Computed values

At the r2SCAN+U level, monoclinic Cr1 K1 O7 V2 (P2/c) shows a ΔE_f of -2.39 eV atom⁻¹.
According to r²SCAN, tetragonal Fe3 Ir12 Rh1 (P4/mmm) has a ΔE_f of -0.07 eV atom⁻¹.
According to r²SCAN, tetragonal P2 Ru2 Tb1 (I4/mmm) has a ΔE_f of -1.15 eV atom⁻¹.
At the r²SCAN level, tetragonal Cu3 Ga5 Sr2 (P-4m2) shows a ΔE_f of -0.33 eV atom⁻¹.